| compound | symmetry | functional | remark | average electron effective mass [m_0] |
|---|---|---|---|---|
| tetragonal YSeF (yttrium fluoroselenide) | P4/nmm | EV93 | - | 0.41 |
| Ga2Al3PSb2As2 | C2 | PBEsol | doubtful: it relaxed to a cell whose proportions differ from the given one's by over 8% | 0.11 |
| orthorhombic Ti3SnO8 | Immm | HSE06 | - | 0.85 |
| rhombohedral K3RbCdP2 | R3m | SCAN+rVV10 | - | 0.29 |